Task: estimate the hybrid DFT (HSE06) result for lithium magnesium orthosilicate (Pmn2_1, orthorhombic).
Answer: computed band gap Eg 6.78 eV

Task: estimate the DFT (r2SCAN) result for Fe4Ni5Ge3 (I-4m2, tetragonal).
Answer: mass per unit volume 8.69 g/cm3, energy above the lowest-energy combination of other phases 45 meV per atom, cohesive energy (E_coh) 4.60 eV per atom and electronic density of states at the Fermi level N(EF) 0.52 per eV per atom

Task: estimate the DFT (r2SCAN) result for NpGa2 (P6/mmm, hexagonal).
Answer: magnetization M 0.00 μ_B/atom

Task: estimate the r2SCAN+D3 result for alpha-caustic soda.
Answer: mass per unit volume 2.19 g/cm3 and energy above the lowest-energy combination of other phases 14 meV per atom
Measurements on it find a density of 2.03 g/cm³.

Task: estimate the r2SCAN+rVV10 result for nickel(II) pyrovanadate (P-31m, trigonal).
Answer: maximum magnetic moment on an individual atom 1.57 μ_B, Js 0.00 T and FM stabilisation energy against the most favourable competing order -60 meV per magnetic atom

Task: estimate the GW (G0W0@r2SCAN) result for trirutile LiNbWO6.
Answer: computed band gap Eg 4.05 eV

Task: estimate the Boltzmann equation in PET-MAD, on a structure that the potential relaxed and DFT didn't result for Na2Ti2TeO8 (C2/m, monoclinic) (temperature: 300).
Answer: direction-averaged lattice thermal conductivity at 300 K from the phonon BTE with a machine-learning interatomic potential 4.26 W/(m K), highest principal lattice thermal conductivity at 300 K from the Peierls–Boltzmann equation with a machine-learned force field 6.39 W/(m K), MLIP-BTE phonon thermal conductivity at 300 K, minimised over all directions 1.90 W/(m K), ratio of largest to smallest principal lattice thermal conductivity at 300 K from the phonon Boltzmann equation with a machine-learnt potential 3.37, mean lattice contribution to the thermal conductivity at 300 K with all elements monoisotopic (Boltzmann equation, machine-learnt potential) 4.28 W/(m K) and MLIP-BTE average phonon linewidth normalized by frequency at 300 K 3.0 %

Task: estimate the DFT (r2SCAN) result for Ti2VCo6Ge3 (I4/mmm, tetragonal).
Answer: maximum magnetic moment on an individual atom 1.23 μ_B, Js 0.56 T, modulus of the electron spin polarization P(EF) 100 % and FM stabilisation energy against the most favourable competing order 84 meV per magnetic atom